crystal & space group & system & functional & remark & result \\
\hline
trigonal In4Se3S & P3m1 & - & r2SCAN+D3(BJ) & - & volume 28.9 Å³/atom \\
ScCu2InO4 & P-3m1 & - & HSEsol & - & theoretical smallest direct gap 2.801 eV \\
CdZnGa4O8 & F-43m & at 20 GPa & GLLB-SC & - & theoretical smallest direct gap 4.569 eV \\
rhombohedral Sc2TeO6 & R-3 & - & PBEsol & - & energy of formation -2.46 eV/atom \\
cubic SiCu3 & Pm-3m & - & LDA & doubtful & mean Fermi velocity 10.29 10⁵ m/s \\
zinc-blende GeC & - & uniaxial [111] strain of +3.6% & PBE+D3(BJ) & - & lowest optical phonon at the zone centre (negative if imaginary) 609.6 cm⁻¹; mean electronic relative permittivity 8.187; long-wavelength refractive index (mean over directions) 2.861; birefringence (extraordinary less ordinary index) 0.123 \\
tetragonal ScAlO3 & I4/mcm & - & PBE & - & mean electron mass 1.21 m_e \\
CoPdNi2Ge4 & Pm & - & SevenNet-0 (machine-learned potential) & - & shear modulus (Hill average) 27.97 GPa; Young's modulus (Hill average) 78.44 GPa; Poisson's ratio (Hill average) 0.402; longitudinal speed of sound in a polycrystal 4.528 km/s; transverse speed of sound in a polycrystal 1.830 km/s; elastic Debye temperature 254.5 K \\